DFT results

1. vanadium telluride VTe2, nanosheet, +1% in-plane biaxial strain: LDA (remark: doubtful) total magnetic moment per atom 0.07 μB/atom
2. WSbI [P-6m2, hexagonal], under 3 GPa: rev-vdW-DF2 V/N 23.0 Å^3/atom
3. BiTeCl [P63mc]: PBE+D3(BJ) lowest q = 0 optical phonon frequency ν_opt (minus sign if imaginary) 21.39 cm^-1
4. yttrium niobium oxide YNbO4 [Cmmm, orthorhombic], under 2.5 GPa: LDA electron band mass 0.86 m_e
5. Ga2PSb [P-4m2]: PBE0 theoretical band gap 1.26 eV
6. manganese iodide MnI2 [C2/m, monoclinic]: LDA total magnetic moment per atom 0.00 μB/atom
7. ordered Hg0.5Zn0.5S [P63mc, hexagonal], uniaxial strain ε = +1.6% along [11-20]: PBEsol (remark: without LO-TO splitting) ω_max(Γ) 327 cm^-1
8. titanium niobium vanadium nitride TiNbV2N4 [P3m1, trigonal], biaxial ε_∥ = -3%, (0001) plane: WC theoretical band gap 0.00 eV
9. In3GaTe4, sheet, +3% biaxial strain in its plane: HSE06@PBE electron affinity (EA) 4.25 eV
10. yttrium gallium aluminum nitride YGaAl4N6 [Cm, monoclinic], biaxial ε_∥ = +3%, (100) plane: MACE-MPA-0 (machine-learned potential) E_strain 18.35 meV atom⁻¹, ⟨σ_∥⟩ (tension positive) 7.822 GPa
11. W3Se5S, nanosheet, +0.5% in-plane biaxial strain: PBEsol avg. NN distance r_NN 2.471 angstrom, height difference Δz between the highest and lowest atoms 3.387 angstrom, shortest S nearest-neighbour distance 2.398 angstrom, longest S bond length in the first coordination shell 2.398 angstrom
12. ordered CuIn0.5Ga0.5O2 [P-3m1, trigonal], biaxial ε_∥ = -2.4%, (0001) plane: MACE-MPA-0 (machine-learned potential) V/N 12.5 Å^3/atom